Computed values

At the PBEsol level, Ba₂LiAg₃Sn₄ [P-4m2] shows an E_f of -0.45 eV atom⁻¹. At the PBEsol level, BaVAs₂O₈ [C2/m] shows an E_f of -1.89 eV atom⁻¹. According to LDA, Mo₂CrNiN [P4/mmm] (remark: doubtful: it includes the strain energy of another functional's geometry) has an E_f of -0.30 eV atom⁻¹. According to rSCAN, SrVO₂H [P4/mmm] (remark: doubtful: it includes the strain energy of another functional's geometry) has an E_f of -2.31 eV atom⁻¹.